The (13-41) surface of Na12BiNb3O16 (R3m) was studied in r²SCAN, where its surface energy σ equals 0.77 J/m^2.
A P atom occupying a S lattice site in ZnBe2S3 (Cmc21) was studied in the study of a defect (r2SCAN+rVV10, along one configuration coordinate), where its acceptor emission bandwidth at RT equals 0.46 eV and its defect electron-phonon coupling strength (Huang-Rhys S) equals 9.2.
The (11-24) facet of SrAl3 (P63/mmc) was studied in r²SCAN, where its surface energy σ equals 0.78 J/m^2.
The (10-12) facet of PbTiGe4O12 (P-31m) was studied in r2SCAN+rVV10, where its ionization potential (semilocal DFT) equals 8.12 eV and its semilocal electron affinity χ = E_vac − E_C equals 6.31 eV.
The (001) facet of CaLaGaHfO6 (Pc) was studied in r²SCAN, where its surface energy σ equals 1.41 J/m^2.
Within a learned potential, on slabs that it relaxed and DFT didn't, GeSi4P5 (P42/m) is found to have a Wulff-averaged surface energy from slabs optimized by a machine learning interatomic potential without DFT relaxation of 0.48 J/m^2, a relative area of the predominant {hkl} family on the equilibrium crystal shape (ECS), from MLIP-optimized slabs without DFT reoptimization of 78 %, a flatness of the equilibrium crystal shape from slabs relaxed with a machine-learning potential rather than DFT of 1, an equilibrium morphology elongation (slabs optimised with an ML potential, not with DFT) of 2.42 and a sphericity of the equilibrium crystal shape from slabs relaxed with a machine-learning potential rather than DFT of 0.78.
The (100) facet of SrHfF6 (Fm-3m) was studied in r²SCAN, where its ionisation energy equals 9.51 eV.
Within r2SCAN+rVV10, K3Al2F9 (P63/m) is found to have a volume of 19.4 Å³/atom.
CrRuB8 (P21212) was studied in r²SCAN, where its net magnetization equals 0.00 μ_B/atom.
Ba2ScGaSnO3 (P4/nmm) was studied in r²SCAN, where its volume equals 19.9 Å³/atom.
Within an optimally tuned hybrid (PBE-based), α-PbO2-type germanium(IV) oxide (Pbcn) is found to have a SR exact-exchange weight from optimal tuning of 26.5 % and a spread Ω of the Wannier function used in the optimal tuning of 0.80 Å².
Within r²SCAN, Sb2(TeO6)(SO4)2 (R-3) is found to have a volume of 12.4 Å³/atom.